Simulation summary

According to r2SCAN, Zr-site Au in hexagonal zirconium boride (ZrB2) (P6/mmm) has a Bader charge of Au of -0.14 e, a magnetic moment of Au of 0 μB, a relaxation volume of 1.8 Å³, a shortest Au-B distance of 2.42 Å and a shortest Au-Zr distance of 2.90 Å.
According to r2SCAN, interstitial Au in amorphous Al2O3 (charge +1, mean over cells' lowest sites) (remark: a learned potential made the glass) has a Bader charge of Au of 0.36 e and a net spin moment of 0.0 μB.
According to r2SCAN, interstitial Au in amorphous La2O3 (charge +1, mean over cells) (remark: a learned potential made the glass) has a Bader charge of Au (at the start of migration) of 0.23 e, a net spin moment (at the start of migration) of 0.0 μB, a distance from Au to its nearest atom (at the start of migration) of 1.99 Å and a strain energy of the glass (at the start of migration) of 0.29 eV.
According to r2SCAN, Au on Ni's site in amorphous Ni60Nb40 (mean over sites) (remark: a learned potential made the glass) has a Bader charge of Au of -1.17 e, a Bader volume of Au of 19.8 Å³, a magnetic moment of Au of 0 μB and a distance from Au to its nearest atom of 2.48 Å.
At the r2SCAN level, an extra Au atom in amorphous MoN (relaxed from the largest voids, mean over sites) (remark: a learned potential made the glass) shows a Bader charge of Au (at the easiest hop's saddle) of -0.29 e, a Bader volume of Au (at the easiest hop's saddle) of 20.4 Å³, a magnetic moment of Au (at the easiest hop's saddle) of 0 μB and a distance from Au to its nearest atom (at the easiest hop's saddle) of 2.27 Å.
According to r2SCAN, Au migration by the vacancy mechanism in OsAl (Pm-3m) (on Al's site, paired with a vacancy of Al) (remark: in the lowest pair an atom of Os has filled the Al vacancy and left its own site empty) has a Bader charge of Au (in the lowest state) of -0.63 e, a magnetic moment of Au (in the lowest state) of 0 μB, a relaxation volume (in the lowest state) of 2.6 Å³, a shortest Au-Os distance (in the lowest state) of 2.62 Å and a shortest Au-Al distance (in the lowest state) of 2.81 Å.
According to r2SCAN, Au migration by the interstitial mechanism in Ta4N5 (I4/m) has a Bader charge of Au (at the transition state) of -0.59 e, a magnetic moment of Au (at the transition state) of 0 μB, a relaxation volume (at the transition state) of 24.1 Å³, a shortest Au-N distance (at the transition state) of 2.32 Å and a shortest Au-Ta distance (at the transition state) of 2.50 Å.